Computed values

1. Tl2PuSbSe4 (#10): r²SCAN+rVV10 Pu spin moment magnitude (with SOC) 4.62 μ_B
2. Ba4SrBi3O12 (Im-3m): r2SCAN meta-GGA E_f -2.12 eV atom⁻¹
3. Lu2CTe (#194): r2SCAN meta-GGA ρλ along the worst axis 119 ×10⁻¹⁶ Ω m²
4. K2TiCl4F (#123): r²SCAN+U+rVV10 maximum sphere-projected spin moment 0.69 μ_B
5. K2TlUCl8 (#10): r²SCAN+U density-of-states mass of conduction electrons 9.8 m_0, effective density of states at the conduction band edge at room temperature 7.7e+20 per cm³, energy separation to the next conduction band of the same spin 0.00 eV, spin splitting between the conduction band edges 0.47 eV, valence-band hole effective mass 1.6 m_0, hole DOS mass mdh 3.2 m_0
6. ScPSe2S2 (#2): r²SCAN+rVV10 shear modulus 15.1 GPa, Young's modulus 38.1 GPa, Poisson's coefficient ν 0.26, crystal density 3.56 g/cm³, hydrostatic bulk modulus 22.7 GPa, AU 3.3
7. Sr2Pt3O8 (#12): r2SCAN meta-GGA atomic volume 14.1 A^3/atom
8. RbURuO6 (#74): r²SCAN shifted to the HSE06 gap a-axis refractive index at 589 nm 3.56, nb(589 nm) 2.52, c-axis refractive index at 589 nm 2.53
9. SrCaAu2 (#123): r2SCAN meta-GGA first-neighbor distance r(Ca–Au) 3.11 Å, first-neighbor distance r(Sr–Au) 3.32 Å
10. AgSn2Sb2 (#12): r²SCAN+rVV10 E_f 0.07 eV atom⁻¹
11. FeNi5Al2 (Pbam): r²SCAN with spin–orbit coupling spin-only magnetisation 0.53 T
12. PbHfBr6 (#12): HSE06 hybrid DFT calculated min. direct gap 3.74 eV, calculated E_gap with SO coupling 3.20 eV, calculated smallest direct gap including spin–orbit coupling (SOC) 3.20 eV
13. SnBi3 (R-3m): r²SCAN+rVV10 bare plasma frequency ωpl 4.51 eV, root-mean-square Fermi velocity 8.64 ×10⁵ m/s, ρλ 22.5 ×10⁻¹⁶ Ω m², plasma frequency along the direction where it is lowest 4.22 eV, Drude plasma energy (maximum over directions) 4.65 eV, resistivity scaling figure of merit ρλ for the best axis 21.5 ×10⁻¹⁶ Ω m²
14. C30H22 (#2): r²SCAN+rVV10 effective mass of electrons at an angle of 6° to [10−1] 1.0 m_0, electron effective mass at 15° from the normal to the ac plane 6.1 m_0, CB effective mass me* at 30° from the a* direction 28 m_0
15. UHfN2 (#166): r2SCAN meta-GGA L* 72, color coordinate a* 4, CIELAB b* (+ yellow, − blue) 16, C*ab 17
16. La2BiNiO6 (#14): r²SCAN+U site-resolved magnetic moment (Bi) -0.10 μ_B, site-resolved magnetic moment (Ni) 1.62 μ_B